When a monoclinic C4H12N2O10P2V2(011) slab (space group P21/c) (outermost layer O, subsurface H) is calculated with r2SCAN+U+rVV10, the surface LUMO depth below the bulk conduction band minimum is 0.50 eV and the direction-averaged surface stress (tensile positive) is 0.6 N/m.

We ran r2SCAN meta-GGA on a monoclinic GaAl2P3(010) slab (space group Cc) (outermost layer GaAlP2, subsurface Al2P2) and found that its surface LUMO depth below the bulk conduction band minimum is 0.52 eV and its direction-averaged surface stress (tensile positive) is 0.5 N/m.